Relaxed structures from a DFT study of S on Si's site near the interface of pseudomorphic Si0.75Ge0.25 on Si(001)

They can include metastable forms and reference structures, such as a clean host or a free molecule. Learned potentials proposed many of the starting structures, and made any amorphous part.

A periodic cell (Ge30SSi209, charge +1, net moment 1 μB), relaxed in r2SCAN:
240
Lattice="12.174 0 0 0 12.174 0 0 0 32.9198" pbc="T T T"
Si 7.912 0.608 0.686
Si 11.562 1.864 0.69
Si 3.036 3.043 0.709
Si 6.678 4.296 0.689
Ge 10.342 5.487 0.713
Si 1.827 6.694 0.709
Si 5.466 7.935 0.707
Ge 9.118 9.144 0.712
Ge 0.626 10.318 0.689
Si 4.265 11.576 0.713
Ge 0.009 0.038 2.082
Si 3.654 1.229 2.077
Ge 7.307 2.455 2.078
Si 10.968 3.648 2.1
Si 2.405 4.862 2.06
Si 6.102 6.12 2.054
Si 9.748 7.322 2.116
Si 1.226 8.492 2.105
Si 4.849 9.752 2.083
Si 8.469 10.99 2.082
Ge 4.242 5.518 3.436
Si 7.905 6.731 3.432
Si 1.855 0.631 3.462
Si 5.463 1.82 3.453
Si 9.159 3.052 3.465
Si 0.599 4.294 3.457
Si 11.575 7.916 3.472
Si 3.031 9.157 3.463
Si 6.66 10.376 3.451
Ge 10.301 11.588 3.486
Si 6.08 0.029 4.829
Ge 8.525 4.899 4.842
Si -0.001 6.1 4.85
Si 3.604 7.342 4.837
Si 7.283 8.544 4.777
Si 10.966 9.736 4.821
Si 2.454 10.999 4.819
Si 9.718 1.268 4.877
Ge 1.201 2.455 4.865
Ge 4.862 3.648 4.869
Si 7.881 0.68 6.2
Si 10.372 5.491 6.238
Si 1.811 6.718 6.22
Ge 5.471 7.918 6.195
Ge 9.117 9.119 6.181
Ge 0.605 10.406 6.218
Si 4.25 11.647 6.188
Si 11.522 1.85 6.264
Si 3.022 3.077 6.274
Si 6.699 4.282 6.25
Si 12.158 0.063 7.65
Si 3.644 1.253 7.61
Si 7.296 2.471 7.606
Si 10.938 3.676 7.628
Si 2.415 4.907 7.609
Si 6.073 6.086 7.608
Si 9.701 7.285 7.583
Si 1.195 8.542 7.574
Ge 4.875 9.825 7.584
Ge 8.536 11.025 7.585
Si 1.826 0.67 8.99
Si 5.469 1.882 8.961
Si 9.106 3.063 8.995
Si 0.593 4.298 8.978
Si 4.248 5.489 8.964
Si 7.897 6.687 8.954
Ge 11.514 7.976 8.962
Ge 2.994 9.207 8.984
Si 6.708 10.424 8.965
Si 10.349 11.62 9.024
Si 4.855 3.681 10.343
Si 8.47 4.887 10.348
Si 12.133 6.122 10.313
Ge 7.341 8.579 10.31
Ge 6.113 0.071 10.373
Si 9.703 1.254 10.382
Si 1.231 2.498 10.355
Ge 3.644 7.321 10.371
Si 10.929 9.802 10.402
Si 2.374 11.037 10.389
Ge 11.58 1.819 11.742
Si 3.057 3.081 11.736
Si 6.661 4.268 11.733
Ge 10.309 5.531 11.726
Si 1.729 6.753 11.687
Si 5.512 7.998 11.695
Si 7.921 0.674 11.813
Si 9.12 9.195 11.78
Si 0.584 10.385 11.754
Ge 4.222 11.652 11.776
Si 2.354 4.933 13.007
Si 6.126 6.176 13.013
Si 9.654 7.343 13.129
Si 1.197 8.553 13.101
Si 3.616 1.315 13.184
Si 7.302 2.514 13.165
Ge 10.985 3.688 13.167
Ge 4.868 9.758 13.18
Si 8.509 11.003 13.165
Si 0 12.161 13.166
S 4.011 6.245 13.898
Si 1.824 0.597 14.517
Si 9.114 3.101 14.547
Si 0.69 4.272 14.543
Si 7.857 6.708 14.549
Ge 11.526 7.947 14.502
Si 2.979 9.161 14.493
Si 10.347 11.568 14.524
Ge 5.415 2.057 14.601
Si 6.695 10.432 14.564
Si 6.047 0.088 15.936
Ge 9.722 1.232 15.918
Ge 1.26 2.421 15.948
Si 8.501 4.886 15.936
Ge 0.023 6.073 15.92
Si 7.295 8.552 15.895
Si 10.938 9.768 15.922
Si 2.425 10.949 15.891
Si 4.044 6.186 16.13
Si 4.827 3.854 16.228
Si 1.945 6.551 17.25
Si 5.52 7.746 17.221
Si 7.888 0.583 17.312
Si 11.572 1.811 17.321
Si 10.339 5.449 17.304
Si 9.13 9.105 17.279
Si 0.622 10.319 17.265
Si 4.254 11.512 17.266
Si 3.054 2.967 17.437
Si 6.783 4.231 17.419
Si 9.763 7.286 18.649
Si 1.312 8.458 18.57
Si 4.852 9.624 18.565
Si 8.516 10.918 18.645
Si 3.665 1.11 18.708
Si 7.344 2.374 18.719
Si 10.955 3.626 18.677
Si 6.176 6.061 18.743
Si 0.01 12.132 18.653
Si 2.413 4.795 18.755
Si 1.819 0.552 20.043
Si 5.489 1.776 20.041
Si 4.288 5.444 20.04
Si 11.633 7.868 19.957
Si 3.065 9.088 19.998
Si 6.679 10.27 19.964
Si 10.352 11.526 20.005
Si 9.159 2.999 20.061
Si 0.581 4.22 20.079
Si 7.982 6.684 20.078
Si 10.994 9.693 21.341
Si 9.764 1.164 21.396
Si 1.219 2.383 21.402
Si 4.884 3.611 21.394
Si 8.551 4.832 21.41
Si 0.004 6.072 21.393
Si 3.669 7.275 21.382
Si 7.323 8.507 21.393
Si 2.445 10.902 21.381
Si 6.093 12.101 21.361
Si 7.92 0.554 22.727
Si 3.05 3.012 22.746
Si 6.709 4.228 22.749
Si 1.839 6.671 22.742
Si 5.493 7.886 22.742
Si 9.165 9.108 22.727
Si 0.619 10.305 22.737
Si 4.27 11.525 22.735
Si 11.576 1.78 22.764
Si 10.365 5.456 22.764
Si 3.664 1.183 24.095
Si 7.315 2.39 24.09
Si 10.973 3.622 24.109
Si 2.442 4.843 24.1
Si 6.096 6.059 24.102
Si 9.745 7.285 24.106
Si 1.225 8.491 24.106
Si 4.881 9.71 24.103
Si 8.548 10.925 24.1
Si 0.017 12.131 24.109
Si 1.84 0.583 25.461
Si 5.487 1.799 25.453
Si 9.136 3.015 25.454
Si 0.62 4.239 25.465
Si 4.267 5.457 25.457
Si 7.919 6.676 25.461
Si 11.571 7.892 25.465
Si 3.051 9.111 25.46
Si 6.711 10.322 25.454
Si 10.361 11.542 25.468
Si 9.75 1.2 26.823
Si 1.229 2.414 26.82
Si 4.877 3.629 26.811
Si 8.524 4.844 26.813
Si 0.004 6.067 26.823
Si 3.657 7.285 26.815
Si 7.312 8.502 26.82
Si 10.965 9.719 26.826
Si 2.446 10.938 26.821
Si 6.098 12.151 26.814
Si 7.916 0.596 28.176
Si 11.574 1.818 28.18
Si 3.053 3.032 28.176
Si 6.696 4.245 28.174
Si 10.347 5.46 28.175
Si 1.831 6.686 28.176
Si 5.481 7.898 28.172
Si 9.134 9.119 28.181
Si 0.618 10.338 28.178
Si 4.269 11.553 28.178
Si 3.659 1.21 29.538
Si 7.303 2.422 29.537
Si 10.96 3.644 29.543
Si 2.441 4.863 29.532
Si 6.082 6.073 29.532
Si 9.736 7.289 29.531
Si 1.226 8.515 29.536
Si 4.877 9.725 29.53
Si 8.525 10.95 29.538
Si 0.009 12.167 29.535
Si 1.831 0.609 30.896
Si 5.477 1.825 30.904
Si 9.126 3.038 30.895
Si 0.617 4.264 30.894
Si 4.257 5.478 30.9
Si 7.903 6.694 30.887
Si 11.564 7.906 30.881
Si 3.055 9.124 30.893
Si 6.693 10.347 30.893
Si 10.353 11.572 30.89
Si 8.496 4.868 32.24
Si 0.02 6.099 32.247
Si 7.275 8.515 32.245
Si 10.953 9.736 32.222
Si 2.472 10.962 32.241
Si 9.743 1.22 32.26
Si 1.221 2.439 32.255
Si 4.858 3.655 32.264
Si 3.65 7.305 32.268
Si 6.086 12.172 32.26

A periodic cell (Ge30SSi209, charge +2), relaxed in HSE06:
240
Lattice="12.174 0 0 0 12.174 0 0 0 32.9198" pbc="T T T"
Si 7.915 0.599 0.683
Si 11.564 1.855 0.688
Si 3.037 3.031 0.707
Si 6.679 4.288 0.685
Ge 10.344 5.474 0.712
Si 1.829 6.684 0.705
Si 5.469 7.927 0.702
Ge 9.12 9.135 0.71
Ge 0.63 10.307 0.686
Si 4.27 11.565 0.713
Si 6.108 6.111 2.049
Ge 0.013 0.025 2.083
Si 3.659 1.215 2.077
Ge 7.311 2.444 2.078
Si 10.968 3.631 2.103
Si 2.405 4.848 2.055
Si 9.753 7.311 2.117
Si 1.231 8.477 2.105
Si 4.858 9.738 2.084
Si 8.47 10.979 2.084
Ge 4.249 5.497 3.43
Si 7.913 6.71 3.431
Si 1.864 0.611 3.464
Si 5.47 1.795 3.455
Si 9.164 3.026 3.475
Si 0.602 4.276 3.455
Si 11.583 7.895 3.474
Si 3.04 9.136 3.461
Si 6.67 10.353 3.458
Ge 10.305 11.569 3.494
Si 6.089 0.003 4.835
Ge 8.534 4.878 4.848
Si 3.61 7.319 4.833
Si 7.299 8.515 4.784
Si 10.976 9.711 4.826
Si 2.468 10.975 4.819
Si 9.719 1.242 4.896
Ge 1.206 2.435 4.867
Ge 4.868 3.625 4.869
Si 0.004 6.077 4.852
Si 7.885 0.636 6.223
Si 10.384 5.463 6.249
Si 1.822 6.683 6.217
Ge 5.48 7.882 6.194
Ge 9.14 9.075 6.201
Ge 0.622 10.375 6.221
Si 4.262 11.618 6.193
Si 11.53 1.827 6.273
Si 3.029 3.049 6.278
Si 6.708 4.249 6.255
Si 0.001 0.035 7.647
Si 3.655 1.226 7.613
Si 7.305 2.44 7.615
Si 10.953 3.653 7.642
Si 2.426 4.877 7.614
Si 6.082 6.05 7.614
Si 9.728 7.242 7.62
Si 1.206 8.498 7.573
Ge 4.886 9.786 7.588
Ge 8.541 10.968 7.614
Si 1.84 0.638 8.992
Si 5.48 1.847 8.968
Si 9.119 3.029 9.001
Si 0.616 4.267 8.995
Si 4.262 5.442 8.972
Si 7.902 6.643 8.967
Ge 11.563 7.916 9.006
Ge 3.002 9.157 8.983
Si 6.707 10.348 9.002
Si 10.377 11.574 9.021
Ge 6.124 0.027 10.371
Si 9.735 1.212 10.364
Si 1.251 2.466 10.363
Si 4.869 3.643 10.359
Si 8.484 4.853 10.357
Si 0.029 6.064 10.387
Ge 3.655 7.271 10.379
Ge 7.322 8.488 10.38
Si 10.949 9.761 10.409
Si 2.37 10.988 10.369
Ge 11.597 1.788 11.743
Ge 10.32 5.51 11.736
Ge 4.221 11.581 11.744
Si 7.959 0.625 11.782
Si 3.076 3.038 11.757
Si 6.676 4.227 11.75
Si 1.822 6.703 11.79
Si 5.464 7.892 11.79
Si 9.132 9.166 11.78
Si 0.601 10.346 11.763
Si 3.606 1.226 13.149
Si 7.356 2.453 13.127
Si 2.393 4.846 13.114
Si 6.146 6.084 13.12
Si 9.675 7.335 13.129
Si 1.207 8.527 13.124
Ge 10.979 3.661 13.161
Ge 4.883 9.732 13.185
Si 8.532 10.976 13.155
Si 0.008 12.128 13.165
Si 1.831 0.545 14.518
Ge 5.486 1.835 14.492
Si 9.12 3.078 14.546
S 4.264 5.478 14.536
Ge 11.527 7.944 14.518
Si 3.011 9.098 14.519
Si 10.353 11.556 14.522
Si 0.653 4.247 14.568
Si 7.901 6.712 14.568
Si 6.731 10.383 14.551
Ge 9.721 1.219 15.917
Ge 1.225 2.381 15.928
Si 8.529 4.887 15.913
Ge 0.001 6.077 15.936
Si 7.318 8.555 15.911
Si 10.94 9.775 15.932
Si 2.434 10.92 15.918
Si 6.082 12.17 15.94
Si 4.891 3.635 15.961
Si 3.641 7.342 15.954
Si 7.882 0.6 17.311
Si 11.55 1.822 17.331
Si 3.046 3.066 17.308
Si 6.714 4.31 17.288
Si 10.324 5.466 17.318
Si 1.846 6.669 17.32
Si 5.515 7.908 17.275
Si 9.134 9.137 17.293
Si 0.602 10.354 17.282
Si 4.251 11.555 17.273
Si 3.674 1.214 18.643
Si 7.283 2.439 18.645
Si 1.234 8.537 18.645
Si 4.856 9.736 18.64
Si 10.946 3.651 18.673
Si 2.444 4.866 18.692
Si 6.089 6.101 18.672
Si 9.74 7.311 18.655
Si 8.513 10.952 18.661
Si 0 12.167 18.664
Si 1.83 0.621 20.004
Si 5.478 1.828 20.021
Si 9.113 3.046 20.016
Si 0.599 4.262 20.029
Si 4.27 5.483 20.035
Si 7.921 6.705 20.024
Si 11.576 7.908 20.004
Si 3.046 9.134 20.018
Si 6.69 10.335 20.009
Si 10.344 11.56 20.017
Si 9.729 1.215 21.371
Si 1.217 2.434 21.378
Si 4.871 3.65 21.386
Si 8.517 4.871 21.379
Si 0.002 6.093 21.38
Si 3.652 7.312 21.384
Si 7.301 8.523 21.383
Si 10.962 9.735 21.369
Si 2.442 10.969 21.369
Si 6.085 12.167 21.37
Si 7.91 0.601 22.733
Si 11.558 1.827 22.73
Si 3.04 3.047 22.738
Si 6.697 4.26 22.742
Si 10.347 5.479 22.735
Si 1.826 6.7 22.74
Si 5.479 7.914 22.743
Si 9.135 9.129 22.733
Si 0.611 10.354 22.727
Si 4.262 11.569 22.735
Si 12.17 0.002 24.09
Si 3.651 1.22 24.095
Si 7.304 2.429 24.094
Si 10.956 3.652 24.093
Si 2.433 4.873 24.097
Si 6.086 6.086 24.099
Si 9.739 7.303 24.095
Si 1.218 8.53 24.093
Si 4.87 9.743 24.096
Si 8.525 10.954 24.095
Si 1.823 0.612 25.451
Si 5.477 1.825 25.453
Si 9.13 3.04 25.452
Si 0.607 4.263 25.454
Si 4.259 5.478 25.455
Si 7.914 6.694 25.455
Si 11.565 7.916 25.452
Si 3.043 9.135 25.453
Si 6.697 10.347 25.453
Si 10.348 11.567 25.455
Si 6.085 -0.001 26.812
Si 9.74 1.218 26.816
Si 1.217 2.438 26.813
Si 4.869 3.651 26.811
Si 8.519 4.864 26.812
Si 12.172 6.09 26.813
Si 3.65 7.307 26.809
Si 7.306 8.521 26.812
Si 10.956 9.74 26.813
Si 2.433 10.961 26.81
Si 7.909 0.609 28.171
Si 11.567 1.83 28.175
Si 3.045 3.045 28.171
Si 6.692 4.257 28.172
Si 10.345 5.474 28.17
Si 1.826 6.699 28.169
Si 5.478 7.91 28.165
Si 9.13 9.133 28.172
Si 0.61 10.35 28.169
Si 4.258 11.567 28.172
Si 0.005 0.002 29.529
Si 3.652 1.221 29.534
Si 7.299 2.431 29.534
Si 10.956 3.654 29.538
Si 2.437 4.873 29.528
Si 6.078 6.084 29.527
Si 9.733 7.3 29.525
Si 1.221 8.525 29.529
Si 4.872 9.736 29.522
Si 8.52 10.96 29.532
Si 1.828 0.609 30.893
Si 5.474 1.827 30.901
Si 9.124 3.04 30.891
Si 0.616 4.265 30.89
Si 4.256 5.48 30.897
Si 7.902 6.697 30.881
Si 11.563 7.907 30.875
Si 3.054 9.125 30.887
Si 6.69 10.35 30.886
Si 10.351 11.574 30.884
Si 8.494 4.867 32.234
Si 0.02 6.097 32.242
Si 7.274 8.515 32.238
Si 10.953 9.735 32.216
Si 2.475 10.96 32.237
Si 9.743 1.218 32.256
Si 1.22 2.437 32.251
Si 4.856 3.654 32.261
Si 3.65 7.304 32.264
Si 6.086 12.171 32.256

A periodic cell (Ge30SSi209, charge +1, net moment 1 μB), relaxed in HSE06:
240
Lattice="12.174 0 0 0 12.174 0 0 0 32.9198" pbc="T T T"
Si 7.91 0.597 0.682
Si 11.56 1.853 0.69
Si 3.033 3.03 0.709
Si 6.675 4.286 0.684
Ge 10.338 5.47 0.711
Si 1.825 6.682 0.706
Si 5.464 7.926 0.702
Ge 9.116 9.133 0.71
Ge 0.626 10.306 0.688
Si 4.264 11.565 0.712
Si 6.098 6.107 2.048
Ge 0.006 0.023 2.085
Si 3.651 1.213 2.079
Ge 7.302 2.441 2.078
Si 10.96 3.627 2.105
Si 2.397 4.846 2.058
Si 9.743 7.304 2.114
Si 1.223 8.475 2.106
Si 4.847 9.737 2.081
Si 8.462 10.977 2.083
Ge 4.24 5.494 3.433
Si 7.901 6.707 3.43
Si 1.855 0.609 3.466
Si 5.461 1.793 3.458
Si 9.153 3.022 3.475
Si 0.593 4.272 3.458
Si 11.571 7.886 3.47
Si 3.032 9.134 3.461
Si 6.658 10.353 3.453
Ge 10.296 11.565 3.494
Si 6.079 -0.001 4.837
Ge 8.519 4.874 4.847
Si 3.597 7.316 4.836
Si 7.277 8.513 4.777
Si 10.959 9.698 4.819
Si 2.458 10.971 4.82
Si 9.704 1.236 4.896
Ge 1.193 2.431 4.871
Ge 4.857 3.622 4.873
Si 12.165 6.072 4.855
Si 7.873 0.631 6.229
Si 10.366 5.459 6.248
Si 1.809 6.678 6.22
Ge 5.466 7.878 6.198
Ge 9.113 9.075 6.189
Ge 0.605 10.357 6.208
Si 4.252 11.614 6.197
Si 11.513 1.822 6.274
Si 3.018 3.044 6.282
Si 6.696 4.246 6.26
Si 12.151 0.011 7.626
Si 3.642 1.219 7.616
Si 7.291 2.435 7.62
Si 10.932 3.649 7.643
Si 2.411 4.872 7.618
Si 6.063 6.045 7.62
Si 9.692 7.244 7.604
Si 1.191 8.493 7.576
Ge 4.869 9.78 7.594
Ge 8.522 10.959 7.62
Si 1.81 0.606 8.962
Si 5.465 1.848 8.976
Si 9.099 3.031 9.011
Si 0.595 4.26 8.992
Si 4.245 5.436 8.982
Si 7.882 6.639 8.974
Ge 11.52 7.92 8.977
Ge 2.992 9.141 8.994
Si 6.69 10.336 9.014
Si 10.362 11.569 9.023
Si 1.224 2.424 10.321
Ge 6.109 0.023 10.375
Si 9.72 1.208 10.366
Si 4.845 3.638 10.375
Si 8.454 4.852 10.374
Si 12.16 6.08 10.351
Ge 3.638 7.258 10.4
Ge 7.3 8.476 10.399
Si 10.94 9.756 10.409
Si 2.361 10.982 10.368
Ge 11.583 1.786 11.74
Si 3.014 3.01 11.708
Ge 10.307 5.505 11.736
Si 1.76 6.686 11.745
Si 7.944 0.624 11.785
Si 6.644 4.243 11.78
Si 5.454 7.865 11.823
Si 9.127 9.161 11.785
Si 0.598 10.334 11.768
Ge 4.209 11.583 11.755
Si 2.225 4.785 12.958
Si 3.588 1.242 13.142
Si 7.321 2.448 13.13
Si 9.702 7.341 13.139
Si 1.232 8.511 13.119
Ge 10.932 3.646 13.168
Si 6.154 6.087 13.199
Ge 4.886 9.732 13.187
Si 8.531 10.977 13.157
Si 0.006 12.125 13.161
Si 1.829 0.542 14.517
Ge 5.457 1.865 14.504
Si 9.08 3.071 14.546
Si 0.622 4.232 14.518
Ge 11.557 7.945 14.518
Si 3.036 9.07 14.532
Si 10.355 11.556 14.522
Si 7.94 6.727 14.575
Si 6.733 10.39 14.558
S 4.429 5.536 14.686
Si 6.084 0.016 15.934
Ge 9.728 1.225 15.915
Ge 1.242 2.401 15.91
Si 8.548 4.894 15.922
Ge 0.038 6.064 15.92
Si 7.339 8.565 15.921
Si 10.959 9.777 15.929
Si 2.45 10.911 15.909
Si 4.949 3.695 15.988
Si 3.727 7.333 15.978
Si 7.892 0.606 17.313
Si 11.571 1.83 17.32
Si 3.075 3.087 17.29
Si 6.76 4.304 17.325
Si 10.358 5.47 17.31
Si 1.888 6.673 17.302
Si 5.549 7.944 17.312
Si 9.156 9.145 17.297
Si 0.621 10.357 17.279
Si 4.262 11.561 17.272
Si 3.686 1.232 18.629
Si 1.256 8.531 18.632
Si 0.017 0.001 18.657
Si 7.321 2.441 18.667
Si 10.968 3.654 18.671
Si 2.462 4.872 18.687
Si 6.116 6.111 18.681
Si 9.76 7.312 18.651
Si 4.885 9.761 18.66
Si 8.53 10.96 18.663
Si 1.849 0.63 19.997
Si 5.493 1.835 20.018
Si 9.146 3.046 20.029
Si 0.62 4.267 20.026
Si 4.288 5.49 20.033
Si 7.945 6.711 20.032
Si 11.598 7.912 19.998
Si 3.062 9.141 20.014
Si 6.712 10.354 20.026
Si 10.363 11.569 20.015
Si 6.103 0.009 21.379
Si 9.755 1.216 21.381
Si 1.233 2.439 21.376
Si 4.886 3.657 21.384
Si 8.538 4.875 21.383
Si 0.017 6.096 21.377
Si 3.667 7.318 21.381
Si 7.32 8.531 21.387
Si 10.978 9.739 21.364
Si 2.454 10.975 21.364
Si 7.928 0.612 22.739
Si 11.58 1.83 22.736
Si 3.055 3.051 22.737
Si 6.712 4.265 22.741
Si 10.365 5.485 22.737
Si 1.84 6.705 22.738
Si 5.493 7.919 22.741
Si 9.153 9.136 22.734
Si 0.625 10.36 22.725
Si 4.274 11.574 22.734
Si 0.011 0.004 24.094
Si 3.662 1.223 24.094
Si 7.317 2.437 24.098
Si 10.97 3.656 24.095
Si 2.444 4.876 24.095
Si 6.097 6.09 24.098
Si 9.751 7.308 24.096
Si 1.228 8.534 24.091
Si 4.88 9.747 24.095
Si 8.537 10.959 24.096
Si 1.835 0.615 25.453
Si 5.488 1.828 25.453
Si 9.142 3.046 25.455
Si 0.619 4.267 25.455
Si 4.27 5.481 25.454
Si 7.924 6.698 25.454
Si 11.576 7.921 25.453
Si 3.053 9.138 25.451
Si 6.707 10.35 25.452
Si 10.359 11.571 25.456
Si 6.092 0.001 26.812
Si 9.747 1.222 26.817
Si 1.224 2.44 26.814
Si 4.875 3.653 26.811
Si 8.526 4.869 26.814
Si 0.005 6.093 26.813
Si 3.657 7.309 26.808
Si 7.312 8.523 26.811
Si 10.963 9.743 26.814
Si 2.441 10.962 26.811
Si 7.915 0.61 28.171
Si 11.573 1.833 28.175
Si 3.051 3.047 28.172
Si 6.697 4.259 28.172
Si 10.351 5.478 28.171
Si 1.832 6.701 28.17
Si 5.483 7.912 28.165
Si 9.135 9.135 28.172
Si 0.616 10.352 28.17
Si 4.264 11.568 28.173
Si 0.007 0.003 29.529
Si 3.654 1.222 29.534
Si 7.3 2.432 29.533
Si 10.958 3.655 29.538
Si 2.438 4.874 29.528
Si 6.08 6.084 29.527
Si 9.735 7.302 29.526
Si 1.223 8.526 29.53
Si 4.874 9.736 29.522
Si 8.522 10.961 29.532
Si 1.829 0.61 30.893
Si 5.474 1.827 30.901
Si 9.125 3.039 30.89
Si 0.617 4.265 30.891
Si 4.256 5.48 30.897
Si 7.902 6.696 30.881
Si 11.564 7.908 30.876
Si 3.055 9.126 30.888
Si 6.691 10.35 30.886
Si 10.352 11.574 30.884
Si 8.49 4.864 32.233
Si 0.016 6.096 32.244
Si 7.271 8.514 32.238
Si 10.95 9.734 32.217
Si 2.471 10.96 32.237
Si 9.74 1.218 32.257
Si 1.217 2.437 32.253
Si 4.852 3.652 32.261
Si 3.646 7.303 32.264
Si 6.082 12.17 32.256
